At the r2SCAN level, CaSeO3 in P21/m shows an electron mass (at 19° from [10−1]) of 1.2 m_e, an electron mass (along b) of 1.9 m_e and an electron mass (at 5° from [101]) of 4.8 m_e.

At the r2SCAN level, Ti4Nb3 in I4/mmm shows a net magnetic moment of 0.0 μB per atom.

At the r2SCAN+rVV10 level, monoclinic rubidium yttrium actinium selenide Rb2YAcSe4 in P2/m shows a distance to the next valence band of 0.00 eV.

At the r2SCAN level, orthorhombic lanthanum yttrium germanide LaY2Ge4 in Immm shows a mean interband ε2 from 800 to 2500 nm of 34.

At the r2SCAN+rVV10 level, monoclinic C10H8CaCuO11 in C2/c shows a mean electron effective mass of 12.00 electron masses.

According to r2SCAN, tetragonal calcium nickel phosphide CaNi2P4 in I4/mmm has an electrons per atom (filled shells, Ni 3d) of 8.9, a band centre from the Fermi level (filled shells, Ni 3d) of -2.73 eV, an electrons per atom (filled shells, P 3p) of 3.7 and a band centre from the Fermi level (filled shells, P 3p) of -5.03 eV.

According to r2SCAN, monoclinic CmO(OH) in P2_1/m has a calculated band gap of 3.1 eV.

According to r2SCAN shifted to the HSE06 gap, VO2F in P1 has a refractive index at long wavelengths of 2.25, an electronic permittivity of 5.05, a refractive index at 589 nm of 2.38, a birefringence at long wavelengths of 0.415, a birefringence at 589 nm of 0.481 and a Abbe number of 12.